Computed values

When Zn4AgInLa6 (#139) (+2.4% [001] uniaxial strain) is calculated with hybrid DFT (HSE06), the computed band-gap energy is 0.00 eV.
When AgCu5Pt2 (#139) is calculated with DFT (LDA), the computed band-gap energy is 0.00 eV.
We ran revTPSS on ScInN2 (R-3m) (at 3 GPa) and found that its computed band-gap energy is 1.90 eV.
We ran B1WC on ZrAl2MgO6 (#164) and found that its computed band-gap energy is 3.12 eV.
We ran HSE03 on RbSi2N2I3 (Pmmn) (on the lattice of RbC2N2I3) and found that its computed band-gap energy is 0.00 eV.
We ran DFT (PBEsol) on GaInSc4N6 (#10) and found that its computed band-gap energy is 0.84 eV.
We ran hybrid DFT (HSE06) on B2 rhodium aluminide (#221) ((111)-plane biaxial strain: -2%) and found that its computed band-gap energy is 0.00 eV.
When MoTiSi2C4 (#156) (at 4 gigapascals) is calculated with PBEsol+SOC, the computed band-gap energy is 0.00 eV.